Computed values

When CsPbSbBr6 [P312] is calculated with r2SCAN+rVV10, the electron mass m* in the basal (ab) plane is 0.82 mₑ and the electron m* (∥ c) is 1.3 mₑ.
When TlPu2Br6 [P-31m] is calculated with r2SCAN+rVV10, the electron mass m* in the basal (ab) plane is 36 mₑ.
We ran r2SCAN on Na3Ce2InS6 [C2/m] and found that its electron effective mass me* at 3° from a is 0.52 mₑ, its effective mass of electrons along the crystallographic b axis is 0.60 mₑ and its electron effective mass me* at 3° from the (001) normal is 2.9 mₑ.
We ran r2SCAN on Li3Mg2BrO6 [C2/m] and found that its electron effective mass along an axis tilted 12 degrees from [10−1] is 2.6 mₑ and its electron effective mass perpendicular to that direction is 1.1 mₑ.
When AlW3O8 [P-1] is calculated with r2SCAN+U, the effective mass of electrons along the crystallographic b axis is 0.66 mₑ, the electron effective mass me* at 18° from a is 17 mₑ and the electron effective mass me* at 17° from the (001) normal is 27 mₑ.
When Hg3ZrS2F6 [P-3m1] is calculated with r2SCAN, the electron mass m* in the basal (ab) plane is 0.79 mₑ and the electron m* (∥ c) is 0.74 mₑ.
We ran r2SCAN on Ba2Ti11O24 [P1] and found that its electron m* (∥ c) is 2.8 mₑ.
We ran r2SCAN+U on Li4Fe3GaO8 [R-3m] and found that its electron mass m* in the basal (ab) plane is 2.1 mₑ.
We ran r2SCAN on BaNi2S4 [P2_1/m] and found that its electron effective mass at 6° from the normal to the bc plane is 0.79 mₑ, its electron mass 6° off the c-axis is 1.8 mₑ and its effective mass of electrons along the crystallographic b axis is 3.9 mₑ.
We ran r2SCAN on RbAsF6 [R-3m] and found that its electron mass m* in the basal (ab) plane is 0.86 mₑ and its electron m* (∥ c) is 1.0 mₑ.
When Rb2AgNbO4 [I-4] is calculated with r2SCAN, the electron mass m* in the basal (ab) plane is 0.70 mₑ and the electron m* (∥ c) is 0.74 mₑ.
When SrV2O6 [Pnma] is calculated with r2SCAN, the effective mass of electrons along the crystallographic b axis is 3.8 mₑ and the effective electron mass in the a direction is 36 mₑ.
When LiH2F3 [Pnma] is calculated with r2SCAN+rVV10, the effective electron mass in the a direction is 0.63 mₑ, the electron m* (∥ c) is 0.67 mₑ and the effective mass of electrons along the crystallographic b axis is 0.69 mₑ.
We ran r2SCAN+rVV10 on Ag2Al2Te3S [C2] and found that its electron effective mass me* at 2° from a is 0.18 mₑ, its effective mass of electrons along the crystallographic b axis is 0.20 mₑ and its electron effective mass me* at 2° from the (001) normal is 0.20 mₑ.
When K3NaPu2O6 [C2/m] is calculated with r2SCAN, the effective electron mass in the a direction is 4.7 mₑ.
When monoclinic trirutile CrTa2O6 is calculated with r2SCAN+U, the me* (⊥ ab) is 1.1 mₑ, the effective mass of electrons along the crystallographic b axis is 1.8 mₑ and the effective electron mass in the a direction is 2.1 mₑ.
When C17H15BrN2O2 [P-1] is calculated with r2SCAN+rVV10, the electron mass 12° off the c-axis is 11 mₑ and the electron effective mass at 13° from the normal to the bc plane is 42 mₑ.
We ran r2SCAN+U+rVV10 on K2LiCrBr6 [P-3m1] and found that its electron mass m* in the basal (ab) plane is 1.7 mₑ.
We ran r2SCAN+U on Ca3Mn2Si4O14 [C2/c] and found that its electron m* (∥ c) is 5.0 mₑ and its effective mass of electrons along the crystallographic b axis is 19 mₑ.
We ran r2SCAN+rVV10 on Ra2SrS3 [P-3m1] and found that its electron mass m* in the basal (ab) plane is 0.45 mₑ and its electron m* (∥ c) is 0.46 mₑ.
We ran r2SCAN+rVV10 on C13H13N3O [Pc] and found that its electron effective mass me* at 18° from the (001) normal is 5.0 mₑ and its electron effective mass me* at 18° from a is 8.8 mₑ.
When K2TlAsF6 [P1] is calculated with r2SCAN, the electron effective mass along an axis tilted 3 degrees from [10−1] is 0.68 mₑ, the effective mass of electrons (21° from the normal to the a–c plane) is 1.4 mₑ and the electron effective mass along an axis tilted 2 degrees from [111] is 1.8 mₑ.
When RbCaCl3 [I4/mcm] is calculated with r2SCAN+rVV10, the electron mass m* in the basal (ab) plane is 0.43 mₑ and the electron m* (∥ c) is 0.44 mₑ.
When SrNiO3 [P6_3mc] is calculated with r2SCAN+U, the electron mass m* in the basal (ab) plane is 2.5 mₑ and the electron m* (∥ c) is 1.4 mₑ.
When C12H11N3 [P2_1] is calculated with r2SCAN+rVV10, the effective mass of electrons along the crystallographic b axis is 12 mₑ, the electron effective mass at 8° from the normal to the bc plane is 16 mₑ and the electron mass 8° off the c-axis is 37 mₑ.
When MnIn2IO8 [Cmmm] is calculated with r2SCAN, the electron m* (∥ c) is 0.35 mₑ, the effective electron mass in the a direction is 0.36 mₑ and the effective mass of electrons along the crystallographic b axis is 0.46 mₑ.
When AgGa(IO3)4 [P-1] is calculated with r2SCAN+rVV10, the electron effective mass along an axis tilted 17 degrees from [111] is 1.4 mₑ, the effective mass of electrons (17° from the normal to the a–c plane) is 1.6 mₑ and the electron effective mass along an axis tilted 10 degrees from [10−1] is 2.8 mₑ.
When Na2BaV2O7 [R32] is calculated with r2SCAN, the electron mass m* in the basal (ab) plane is 20 mₑ and the electron m* (∥ c) is 3.7 mₑ.
When C12H16FeN6O2S2 [P-1] is calculated with r2SCAN+rVV10, the electron effective mass along an axis tilted 15 degrees from [110] is 1.0 mₑ and the electron effective mass me* at 22° from a is 3.3 mₑ.
When Na3TbEr2Te6 [C2/m] is calculated with r2SCAN+rVV10, the effective mass of electrons along the crystallographic b axis is 0.39 mₑ, the effective electron mass in the a direction is 0.39 mₑ and the me* (⊥ ab) is 0.63 mₑ.
When Cs3NbTe2S2 [Fmm2] is calculated with r2SCAN+rVV10, the effective mass of electrons along the crystallographic b axis is 0.71 mₑ, the effective electron mass in the a direction is 1.4 mₑ and the electron m* (∥ c) is 1.9 mₑ.
We ran r2SCAN+rVV10 on LiLaSe2 [R-3m] and found that its electron mass m* in the basal (ab) plane is 0.54 mₑ and its electron m* (∥ c) is 0.48 mₑ.